Relaxed structures from a DFT study of these cases:
- a Ga dangling bond (backed by three N) with added NH2 near the interface of SiO2 on the polar faces of GaN
- a Ga dangling bond (backed by three N) near the interface of SiO2 on the polar faces of GaN

They can include metastable forms and reference structures, such as a clean host or a free molecule. Learned potentials proposed many of the starting structures, and made any amorphous part.

A periodic cell (Ga79H7N76O73Si33, charge +2), relaxed in r2SCAN:
268
Lattice="11.4786 0 0 -0.4415 11.4701 0 0.483 -0.349 25.1699" pbc="T T T"
N 2.315 8.845 0.432
N 8.47 7.198 0.509
N 4.609 11.109 0.597
N 9.396 4.181 0.704
N 6.262 4.88 0.743
N 3.235 5.731 0.719
N 0.129 6.477 0.718
N 5.423 8.011 0.68
N 10.722 9.559 0.822
N 7.736 10.352 0.845
N 1.9 0.458 0.853
N 10.331 1.184 0.909
N 7.21 1.922 0.892
N 1.024 3.467 0.857
N 4.123 2.724 0.971
Ga 1.893 7.063 1.247
Ga 10.263 7.733 1.238
Ga 4.085 9.345 1.201
Ga 3.735 0.879 1.326
Ga 8.027 5.431 1.253
Ga 7.21 8.546 1.312
Ga 1.041 10.084 1.303
Ga 6.771 0.109 1.371
Ga 8.99 2.426 1.419
Ga 2.776 3.997 1.434
Ga 11.135 4.737 1.354
Ga 5.013 6.203 1.356
Ga 0.578 1.701 1.496
Ga 5.897 3.184 1.512
Ga 9.469 10.883 1.483
N 1.912 7.048 3.243
N 10.262 7.777 3.24
N 4.105 9.314 3.216
N 6.768 0.116 3.343
N 3.696 0.884 3.324
N 11.162 4.72 3.331
N 8.073 5.495 3.253
N 5.004 6.256 3.307
N 7.205 8.533 3.276
N 1.033 10.064 3.276
N 0.599 1.677 3.432
N 8.965 2.433 3.382
N 5.888 3.187 3.435
N 2.782 3.976 3.384
N 9.433 10.839 3.416
Ga 1.933 0.366 3.936
Ga 9.379 4.234 3.939
Ga 3.234 5.782 3.919
Ga 0.133 6.531 3.874
Ga 8.521 7.259 3.923
Ga 5.43 8.051 3.903
Ga 2.364 8.816 3.915
Ga 10.756 9.537 3.936
Ga 4.561 11.073 3.941
Ga 10.294 1.162 3.999
Ga 7.208 1.892 3.994
Ga 4.108 2.667 3.972
Ga 1.014 3.472 3.988
Ga 6.332 4.996 3.96
Ga 7.651 10.31 3.956
N 1.92 0.362 5.906
N 7.2 1.904 5.944
N 4.112 2.674 5.943
N 9.375 4.235 5.906
N 6.323 4.997 5.921
N 3.253 5.779 5.884
N 0.142 6.533 5.865
N 8.524 7.271 5.903
N 5.447 8.05 5.89
N 2.367 8.825 5.894
N 10.764 9.554 5.907
N 7.654 10.316 5.926
N 4.564 11.08 5.923
N 10.294 1.151 5.961
N 1.019 3.459 5.97
Ga 3.671 0.873 6.534
Ga 0.601 1.621 6.494
Ga 8.959 2.441 6.529
Ga 5.895 3.208 6.529
Ga 2.822 4.002 6.465
Ga 11.133 4.763 6.456
Ga 5.016 6.277 6.543
Ga 1.917 7.042 6.485
Ga 10.283 7.792 6.531
Ga 9.427 10.81 6.539
Ga 6.774 0.118 6.554
Ga 8.067 5.508 6.579
Ga 7.207 8.542 6.557
Ga 4.131 9.303 6.558
Ga 1.033 10.07 6.568
N 11.141 4.73 8.447
N 1.933 7.044 8.432
N 6.781 0.126 8.525
N 3.654 0.882 8.506
N 0.625 1.644 8.509
N 8.952 2.439 8.472
N 5.881 3.218 8.494
N 2.797 4.018 8.466
N 5.024 6.271 8.524
N 10.283 7.786 8.502
N 7.22 8.547 8.537
N 9.455 10.809 8.505
N 8.057 5.497 8.56
N 4.143 9.3 8.552
N 1.032 10.095 8.567
Ga 1.018 3.465 8.694
Ga 10.288 1.162 9.037
Ga 4.106 2.688 9.003
Ga 0.173 6.519 9.018
Ga 7.192 1.929 9.121
Ga 9.383 4.203 9.128
Ga 3.251 5.811 9.113
Ga 2.35 8.797 9.136
Ga 4.566 11.113 9.115
Ga 6.29 4.975 9.225
Ga 8.528 7.275 9.2
Ga 5.486 8.025 9.198
Ga 10.761 9.535 9.203
Ga 7.691 10.33 9.158
Ga 1.926 0.391 9.252
N 10.277 1.179 10.921
N 4.021 2.706 10.911
N 0.229 6.462 10.893
N 7.145 1.934 11.08
N 9.377 4.18 11.069
N 3.257 5.791 11.066
N 2.383 8.773 11.1
N 7.749 10.352 11.116
N 4.546 11.133 11.108
N 8.517 7.254 11.188
N 5.499 8.039 11.236
N 1.932 0.405 11.336
N 6.222 4.939 11.261
N 10.802 9.469 11.253
Ga 2.9 4.036 11.538
Ga 4.139 9.325 11.491
Ga 6.814 0.137 11.704
Ga 8.939 2.393 11.681
Ga 5.773 3.098 11.738
Ga 11.039 4.852 11.72
Ga 10.353 7.59 11.689
Ga 9.532 10.875 11.681
Ga 3.763 1 11.761
Ga 8.028 5.437 11.779
Ga 1.89 6.997 11.785
Ga 0.392 1.453 11.918
Ga 7.285 8.61 11.901
Ga 1.103 10.003 11.93
N 0.822 3.385 12.029
Ga 4.967 6.284 11.982
N 1.819 3.749 13.092
O 10.61 6.095 13.107
O 10.938 0.282 13.243
O 4.826 2.091 13.199
H 1.719 6.811 13.292
O 6.634 -0.134 13.449
O 8.939 1.982 13.443
H 1.535 4.565 13.64
O 8.191 5.255 13.566
H 2.006 2.993 13.749
O 7.363 8.948 13.691
O 1.423 9.706 13.672
O 4.713 6.295 13.792
Si 9.789 0.92 14.302
Si 9.582 5.59 14.292
Si 7.034 10.365 14.423
Si 4.925 2.435 14.822
O 8.461 11.12 14.78
O 6.012 3.646 14.898
O 3.121 8.044 14.916
O 3.509 10.62 14.939
O 10.195 4.271 14.979
Si 2.347 9.469 14.962
Si 3.876 6.636 15.145
O 3.43 2.926 15.26
O 2.734 5.444 15.318
O 9.575 6.842 15.302
O 10.568 1.689 15.489
O 5.359 1.197 15.734
O 6.05 10.247 15.715
O 0.972 3.473 15.819
Si 10.86 3.206 16.002
Si 2.484 4.008 16.04
O 7.33 5.845 16.028
Si 4.678 11.072 15.985
Si 6.749 4.317 16.193
O 1.503 9.57 16.315
Si 8.47 6.953 16.47
O 4.714 6.727 16.558
O 7.886 3.296 16.704
O 8.139 8.528 16.676
O 10.465 9.866 16.854
O 5.606 4.43 17.338
O 10.301 3.353 17.518
Si 0.455 9.59 17.524
Si 8.989 9.653 17.504
O 4.16 10.814 17.486
O 2.736 4.084 17.588
O 8.081 10.98 17.685
Si 5.242 5.92 17.899
O 9.084 6.458 17.879
Si 8.763 3.199 18.083
O 0.495 8.156 18.295
O 0.868 10.792 18.547
O 6.58 6.451 18.684
O 8.517 1.814 18.847
Si 4.825 -0.17 19.023
Si 7.965 0.304 19.005
Si 2.748 4.864 19
O 4.066 5.813 18.994
O 9.35 9.195 19.02
O 6.373 0.262 19.124
O 8.29 4.363 19.109
Si 8.105 5.977 19.085
O 1.44 5.792 19.173
O 3.953 1.177 19.279
Si 0.97 7.291 19.585
O 2.845 3.655 20.037
O 3.976 10.056 19.999
Si 1.154 -0.153 20.086
O 2.257 8.022 20.229
O 1.624 1.378 20.325
Si 3.096 2.087 20.327
O 8.098 11.059 20.347
Si 9.396 10.102 20.374
O 8.577 6.625 20.473
O 10.647 11.114 20.495
O 11.216 7.122 20.641
Si 2.839 9.358 20.936
O 1.624 10.419 21.067
Si 9.763 7.361 21.302
O 9.467 8.945 21.487
O 3.958 2.175 21.687
O 5.367 0.029 22.319
O 3.244 8.916 22.453
Si 4.85 1.461 22.809
O 9.676 6.741 22.823
O 5.738 8.944 23.391
O 4.934 4.455 23.505
O 11.081 4.57 23.54
O 1.128 7.635 23.509
O 6.064 2.223 23.58
O 9.784 2.209 23.63
O 8.383 4.409 23.638
O 2.338 5.024 23.565
O 6.984 6.543 23.65
O 1.141 1.184 23.735
O 7.807 -0.26 23.802
O 4.284 6.897 23.799
O 8.324 8.618 23.839
Si 2.299 8.688 23.769
O 9.934 10.633 23.83
Ga 5.622 10.683 23.756
Ga 0.773 5.885 23.915
Si 8.539 7.032 23.936
O 1.652 10.186 23.881
O 3.726 1.007 23.963
Si 9.808 3.753 24.042
Ga 6.621 3.993 23.953
Ga 10.875 0.878 24.092
Si 3.79 5.368 24.084
Si 5.747 7.545 24.073
Si 8.463 10.155 24.239
Si 2.328 0.266 24.257
H 7.661 1.541 25.035
H 1.518 3.065 25.002
H 11.149 9.332 24.975
H 4.686 2.408 25.124

A periodic cell (Ga79H7N76O73Si33), relaxed in r2SCAN:
268
Lattice="11.4786 0 0 -0.4415 11.4701 0 0.483 -0.349 25.1699" pbc="T T T"
N 2.289 8.85 0.437
N 8.447 7.205 0.507
N 4.577 11.115 0.604
N 9.365 4.183 0.705
N 6.234 4.881 0.747
N 3.208 5.734 0.721
N 0.103 6.481 0.717
N 5.398 8.009 0.69
N 1.876 0.464 0.843
N 10.696 9.564 0.825
N 7.704 10.35 0.839
N 10.298 1.188 0.91
N 7.18 1.924 0.899
N 0.995 3.469 0.851
N 4.095 2.722 0.967
Ga 4.059 9.347 1.217
Ga 7.998 5.435 1.267
Ga 1.865 7.063 1.265
Ga 10.239 7.735 1.253
Ga 7.184 8.546 1.326
Ga 1.016 10.092 1.315
Ga 6.742 0.11 1.384
Ga 3.704 0.883 1.352
Ga 8.96 2.431 1.438
Ga 2.748 3.996 1.438
Ga 11.107 4.74 1.362
Ga 4.983 6.201 1.374
Ga 0.55 1.702 1.5
Ga 5.864 3.186 1.526
Ga 9.437 10.887 1.49
N 10.234 7.771 3.245
N 4.075 9.313 3.223
N 6.734 0.115 3.347
N 3.663 0.886 3.334
N 11.13 4.719 3.323
N 8.04 5.492 3.26
N 4.969 6.25 3.318
N 1.882 7.042 3.251
N 7.172 8.531 3.281
N 1.006 10.066 3.28
N 0.567 1.672 3.422
N 8.932 2.432 3.391
N 5.85 3.187 3.441
N 2.75 3.973 3.373
N 9.399 10.838 3.416
Ga 0.104 6.519 3.904
Ga 8.49 7.256 3.937
Ga 5.396 8.043 3.926
Ga 2.332 8.81 3.931
Ga 10.726 9.535 3.944
Ga 1.897 0.371 3.966
Ga 10.269 1.163 4.02
Ga 7.17 1.895 4.013
Ga 4.066 2.674 4.006
Ga 0.983 3.469 3.999
Ga 9.356 4.235 3.961
Ga 6.297 4.991 3.986
Ga 3.199 5.766 3.951
Ga 7.617 10.309 3.971
Ga 4.526 11.074 3.963
N 1.883 0.368 5.922
N 0.982 3.451 5.933
N 9.351 4.233 5.913
N 6.284 4.989 5.938
N 3.213 5.75 5.901
N 0.112 6.513 5.879
N 8.489 7.265 5.903
N 5.408 8.036 5.903
N 2.335 8.815 5.897
N 10.732 9.545 5.9
N 7.616 10.31 5.93
N 4.527 11.08 5.931
N 10.265 1.149 5.968
N 7.151 1.904 5.952
N 4.06 2.682 5.959
Ga 8.919 2.439 6.535
Ga 11.128 4.722 6.524
Ga 1.892 7.025 6.51
Ga 10.254 7.779 6.538
Ga 9.397 10.804 6.543
Ga 6.738 0.116 6.575
Ga 3.637 0.884 6.566
Ga 0.575 1.655 6.557
Ga 5.837 3.203 6.571
Ga 2.737 3.983 6.564
Ga 8.035 5.497 6.593
Ga 4.965 6.259 6.585
Ga 7.171 8.533 6.575
Ga 4.096 9.299 6.576
Ga 1 10.067 6.575
N 1.92 7.025 8.444
N 6.748 0.118 8.535
N 3.631 0.893 8.526
N 0.585 1.639 8.511
N 8.899 2.433 8.463
N 5.819 3.209 8.526
N 2.704 3.993 8.51
N 11.118 4.702 8.466
N 10.248 7.78 8.495
N 7.182 8.534 8.543
N 9.418 10.786 8.494
N 8.013 5.491 8.558
N 4.968 6.252 8.558
N 4.114 9.299 8.553
N 1.002 10.072 8.556
Ga 10.245 1.149 9.009
Ga 0.145 6.503 8.998
Ga 7.146 1.928 9.143
Ga 4.027 2.716 9.102
Ga 9.351 4.199 9.122
Ga 2.323 8.779 9.147
Ga 4.53 11.113 9.137
Ga 1.892 0.378 9.226
Ga 0.949 3.434 9.154
Ga 3.197 5.751 9.205
Ga 8.498 7.261 9.205
Ga 5.445 8.011 9.217
Ga 10.733 9.525 9.211
Ga 7.66 10.319 9.172
Ga 6.252 4.965 9.256
N 10.202 1.152 10.886
N 0.217 6.5 10.866
N 3.955 2.758 11.01
N 7.106 1.934 11.093
N 0.867 3.395 11.146
N 9.334 4.179 11.058
N 2.364 8.783 11.095
N 7.728 10.34 11.12
N 4.521 11.132 11.124
N 3.21 5.738 11.153
N 8.504 7.242 11.188
N 5.474 8.033 11.239
N 1.916 0.391 11.281
N 6.211 4.934 11.27
N 10.783 9.467 11.261
Ga 4.117 9.321 11.509
Ga 11.081 4.81 11.572
Ga 6.791 0.135 11.711
Ga 0.405 1.543 11.674
Ga 8.905 2.393 11.672
Ga 10.343 7.572 11.673
Ga 9.522 10.883 11.692
Ga 3.737 1.02 11.764
Ga 5.716 3.103 11.768
Ga 2.655 3.982 11.787
Ga 8.014 5.423 11.79
Ga 1.875 7 11.798
Ga 7.266 8.594 11.896
Ga 1.088 10.024 11.924
Ga 4.922 6.251 11.981
O 10.672 5.97 13.063
O 10.966 0.333 13.184
O 4.903 2.037 13.235
H 1.656 6.972 13.31
O 8.946 1.99 13.44
O 6.206 11.258 13.446
N 2.083 3.943 13.635
O 8.228 5.253 13.571
H 1.512 3.103 13.704
H 1.403 4.705 13.671
O 7.44 8.906 13.685
O 1.516 9.817 13.663
O 4.869 6.335 13.801
Si 9.83 0.926 14.266
Si 9.645 5.534 14.265
Si 7.094 10.322 14.408
O 8.513 11.104 14.736
Si 5.043 2.406 14.849
O 3.31 8.16 14.802
O 6.143 3.622 14.858
Si 2.45 9.527 14.932
O 10.19 4.227 15.019
O 3.563 10.719 14.983
Si 4.013 6.73 15.125
O 9.681 6.812 15.263
O 3.634 2.885 15.431
O 2.861 5.618 15.383
O 10.58 1.66 15.492
O 6.126 10.19 15.714
O 5.565 1.178 15.755
Si 2.533 4.048 15.77
O 0.998 3.438 15.856
Si 10.911 3.171 16.016
O 7.438 5.839 16.014
Si 4.79 11.076 15.992
Si 6.823 4.322 16.158
O 1.596 9.486 16.292
Si 8.583 6.938 16.435
O 4.884 6.875 16.524
O 8.257 8.519 16.644
O 7.918 3.287 16.734
O 10.563 9.868 16.857
O 5.656 4.49 17.269
O 2.722 4.177 17.393
O 10.342 3.308 17.54
Si 0.556 9.559 17.503
Si 9.082 9.645 17.488
O 4.274 10.776 17.492
O 8.175 10.973 17.688
Si 5.311 5.98 17.834
O 9.165 6.453 17.866
Si 8.807 3.19 18.093
O 0.551 8.143 18.308
O 0.997 10.765 18.512
O 6.646 6.462 18.672
Si 2.802 4.861 18.814
O 8.546 1.811 18.875
O 4.096 5.859 18.882
Si 4.915 -0.229 19.031
Si 8.048 0.284 19.012
O 9.42 9.171 19.007
O 8.353 4.368 19.119
Si 8.165 5.981 19.061
O 6.463 0.191 19.166
O 1.5 5.77 19.168
O 4.049 1.117 19.285
Si 1.024 7.253 19.586
O 2.98 3.64 19.851
Si 1.253 -0.146 20.032
O 4.056 9.994 20.005
O 1.69 1.398 20.241
Si 3.171 2.098 20.241
O 2.28 8.017 20.258
Si 9.494 10.084 20.353
O 8.204 11.049 20.352
O 10.748 11.096 20.437
O 8.624 6.638 20.456
O 11.266 7.072 20.646
Si 2.889 9.349 20.942
O 1.721 10.463 21.05
Si 9.814 7.346 21.297
O 9.572 8.94 21.479
O 3.969 2.206 21.647
O 5.332 0.031 22.326
O 3.251 8.917 22.477
Si 4.822 1.477 22.789
O 9.675 6.74 22.825
O 5.731 8.954 23.415
O 4.909 4.454 23.514
O 11.059 4.572 23.548
O 1.112 7.643 23.509
O 6.044 2.225 23.566
O 9.759 2.219 23.624
O 8.356 4.411 23.634
O 2.317 5.037 23.564
O 1.106 1.185 23.73
O 6.972 6.557 23.651
O 7.776 -0.253 23.802
O 4.274 6.898 23.802
O 8.324 8.629 23.81
Si 2.282 8.696 23.776
O 9.902 10.648 23.826
Ga 5.587 10.696 23.772
O 3.684 1.042 23.935
Ga 0.751 5.893 23.922
Si 8.53 7.043 23.93
O 1.636 10.196 23.869
Si 9.781 3.759 24.048
Ga 6.596 3.991 23.962
Ga 10.843 0.887 24.103
Si 3.768 5.373 24.091
Si 5.732 7.549 24.087
Si 2.303 0.277 24.249
Si 8.434 10.161 24.235
H 7.634 1.543 25.042
H 1.487 3.067 24.997
H 11.124 9.334 24.978
H 4.655 2.395 25.121

A periodic cell (Ga79H7N76O73Si33, charge -1, net moment 1 μB), relaxed in r2SCAN:
268
Lattice="11.4786 0 0 -0.4415 11.4701 0 0.483 -0.349 25.1699" pbc="T T T"
N 2.302 8.861 0.42
N 8.458 7.216 0.501
N 4.597 11.124 0.59
N 9.381 4.194 0.682
N 6.252 4.892 0.727
N 3.226 5.744 0.698
N 0.117 6.49 0.702
N 5.413 8.024 0.671
N 1.889 0.473 0.836
N 1.012 3.48 0.834
N 10.71 9.574 0.809
N 7.722 10.367 0.827
N 10.316 1.199 0.89
N 7.199 1.935 0.879
N 4.116 2.734 0.951
Ga 10.255 7.748 1.249
Ga 4.075 9.358 1.212
Ga 3.722 0.894 1.341
Ga 8.016 5.444 1.263
Ga 1.882 7.072 1.253
Ga 7.199 8.562 1.323
Ga 1.028 10.1 1.313
Ga 6.761 0.125 1.382
Ga 8.978 2.441 1.425
Ga 2.767 4.006 1.425
Ga 11.123 4.749 1.355
Ga 5.002 6.214 1.361
Ga 0.565 1.716 1.492
Ga 5.886 3.198 1.517
Ga 9.456 10.899 1.484
N 8.06 5.504 3.244
N 1.904 7.053 3.225
N 10.253 7.786 3.229
N 4.098 9.322 3.204
N 6.762 0.128 3.334
N 3.688 0.895 3.311
N 11.148 4.732 3.307
N 4.995 6.262 3.295
N 7.195 8.545 3.268
N 1.026 10.075 3.265
N 0.588 1.685 3.405
N 8.956 2.443 3.368
N 5.88 3.199 3.425
N 2.775 3.984 3.353
N 9.422 10.853 3.4
Ga 3.224 5.781 3.936
Ga 0.127 6.537 3.891
Ga 8.51 7.268 3.935
Ga 5.421 8.053 3.922
Ga 2.355 8.819 3.922
Ga 10.745 9.551 3.946
Ga 1.921 0.381 3.953
Ga 10.291 1.176 4.015
Ga 7.201 1.907 4.012
Ga 4.096 2.683 3.991
Ga 1.006 3.482 3.987
Ga 9.373 4.243 3.956
Ga 6.318 5.005 3.984
Ga 7.645 10.322 3.976
Ga 4.553 11.083 3.953
N 1.911 0.377 5.894
N 10.294 1.165 5.947
N 7.194 1.916 5.943
N 4.1 2.688 5.931
N 1.008 3.469 5.912
N 9.365 4.239 5.897
N 6.309 5.005 5.926
N 3.244 5.771 5.871
N 0.139 6.541 5.851
N 8.512 7.276 5.891
N 5.441 8.043 5.883
N 2.364 8.822 5.871
N 10.753 9.567 5.891
N 7.654 10.323 5.923
N 4.564 11.085 5.903
Ga 3.67 0.884 6.545
Ga 0.602 1.663 6.542
Ga 2.779 3.998 6.523
Ga 11.142 4.753 6.487
Ga 1.923 7.036 6.508
Ga 10.275 7.8 6.532
Ga 6.77 0.126 6.574
Ga 8.961 2.442 6.559
Ga 5.878 3.214 6.562
Ga 8.059 5.511 6.596
Ga 4.989 6.275 6.593
Ga 7.196 8.548 6.583
Ga 4.127 9.305 6.567
Ga 1.032 10.073 6.566
Ga 9.429 10.834 6.568
N 2.765 4.003 8.449
N 11.118 4.755 8.405
N 1.954 7.027 8.435
N 6.79 0.13 8.515
N 3.674 0.88 8.482
N 0.627 1.661 8.478
N 8.962 2.431 8.489
N 5.875 3.218 8.506
N 10.263 7.809 8.477
N 7.205 8.555 8.539
N 4.149 9.295 8.508
N 1.042 10.071 8.521
N 9.461 10.836 8.514
N 8.037 5.506 8.557
N 4.989 6.265 8.557
Ga 4.075 2.703 9.037
Ga 0.976 3.495 9.028
Ga 0.168 6.54 8.983
Ga 10.329 1.18 9.111
Ga 9.379 4.214 9.125
Ga 4.572 11.082 9.136
Ga 1.927 0.378 9.192
Ga 7.194 1.93 9.153
Ga 3.223 5.744 9.209
Ga 8.515 7.285 9.208
Ga 2.381 8.789 9.168
Ga 10.771 9.552 9.201
Ga 7.698 10.338 9.182
Ga 6.272 4.981 9.259
Ga 5.456 8.036 9.261
N 4.013 2.716 10.934
N 0.88 3.549 10.926
N 0.22 6.559 10.851
N 10.382 1.208 11.018
N 7.178 1.944 11.098
N 9.354 4.192 11.061
N 2.41 8.764 11.076
N 7.776 10.367 11.118
N 4.592 11.107 11.069
N 1.965 0.374 11.203
N 3.219 5.671 11.185
N 8.527 7.263 11.198
N 5.505 8.014 11.226
N 10.813 9.498 11.205
N 6.227 4.936 11.273
Ga 11.099 4.871 11.517
Ga 3.785 0.954 11.625
Ga 10.361 7.644 11.627
Ga 6.814 0.134 11.693
Ga 0.649 1.738 11.72
Ga 8.982 2.391 11.724
Ga 5.75 3.095 11.734
Ga 2.634 3.857 11.659
Ga 9.573 10.9 11.75
Ga 8.033 5.436 11.783
Ga 1.901 7.007 11.788
Ga 7.261 8.622 11.894
Ga 4.141 9.321 11.884
Ga 1.132 10.005 11.866
Ga 4.93 6.268 11.977
N 1.742 2.674 13.132
O 10.706 5.929 13.075
O 4.895 2.114 13.218
H 1.681 6.903 13.295
O 10.722 -0.032 13.382
O 6.642 -0.107 13.452
O 8.962 1.958 13.49
O 8.229 5.241 13.573
O 1.395 9.715 13.643
H 1.146 3.26 13.714
O 7.421 8.997 13.688
H 2.274 2.145 13.819
O 4.763 6.352 13.818
Si 9.657 5.514 14.248
Si 9.736 0.826 14.353
Si 6.99 10.374 14.441
Si 4.986 2.434 14.818
O 6.076 3.642 14.924
Si 2.312 9.485 14.928
O 10.171 4.21 15.043
O 3.12 8.078 14.999
O 3.399 10.702 15.008
O 8.287 11.199 15.023
Si 3.889 6.665 15.137
O 3.52 2.938 15.329
O 2.759 5.463 15.295
O 9.639 6.786 15.267
O 10.598 1.62 15.5
O 5.401 1.188 15.75
O 5.939 10.158 15.678
O 0.992 3.456 15.823
Si 10.886 3.132 16.002
Si 2.505 4.022 15.982
O 7.368 5.832 16.049
Si 4.641 11.075 15.979
Si 6.794 4.306 16.209
O 1.431 9.554 16.28
Si 8.535 6.925 16.425
O 4.731 6.721 16.571
O 8.171 8.497 16.645
O 7.917 3.278 16.743
O 10.426 9.931 16.904
O 5.654 4.422 17.365
O 10.348 3.275 17.544
O 2.734 4.129 17.549
Si 0.432 9.621 17.509
Si 8.941 9.652 17.498
O 4.181 10.826 17.511
O 7.982 10.934 17.737
Si 5.271 5.915 17.892
O 9.127 6.454 17.863
Si 8.809 3.171 18.098
O 0.462 8.203 18.325
O 0.894 10.819 18.526
O 6.611 6.439 18.696
O 8.533 1.796 18.885
Si 4.813 -0.144 19.032
Si 7.937 0.303 19.047
Si 2.758 4.884 18.959
O 4.096 5.806 19.001
O 9.29 9.171 19.019
O 8.358 4.358 19.119
O 1.459 5.828 19.148
Si 8.144 5.97 19.062
O 6.348 0.315 19.209
O 3.919 1.194 19.265
Si 0.972 7.312 19.578
O 2.816 3.672 20.007
O 3.962 10.087 20.019
Si 1.145 -0.141 20.06
O 2.259 8.042 20.227
O 1.601 1.392 20.327
Si 3.072 2.11 20.309
Si 9.382 10.089 20.358
O 8.083 11.047 20.384
O 10.631 11.112 20.436
O 8.606 6.622 20.459
O 11.237 7.109 20.654
Si 2.824 9.38 20.94
O 1.597 10.43 21.06
Si 9.778 7.357 21.299
O 9.502 8.945 21.479
O 3.948 2.192 21.662
O 5.346 0.037 22.324
O 3.231 8.936 22.455
Si 4.831 1.476 22.794
O 9.669 6.751 22.824
O 5.733 8.961 23.384
O 4.925 4.474 23.484
O 11.069 4.588 23.519
O 2.332 5.051 23.54
O 1.118 7.651 23.496
O 6.049 2.241 23.551
O 9.786 2.229 23.597
O 8.367 4.409 23.608
O 6.98 6.566 23.64
O 1.125 1.193 23.712
O 7.791 -0.246 23.781
O 4.282 6.913 23.781
O 8.323 8.64 23.813
Si 2.285 8.705 23.774
Ga 5.603 10.7 23.771
O 9.915 10.656 23.803
O 3.699 1.037 23.939
Ga 0.763 5.899 23.916
Si 8.532 7.056 23.936
O 1.637 10.205 23.863
Si 9.796 3.769 24.03
Ga 6.608 4.007 23.954
Ga 10.86 0.896 24.092
Si 3.782 5.386 24.074
Si 5.74 7.564 24.072
Si 2.312 0.282 24.25
Si 8.449 10.175 24.229
H 7.651 1.552 25.023
H 1.503 3.078 24.98
H 11.139 9.345 24.963
H 4.682 2.41 25.107
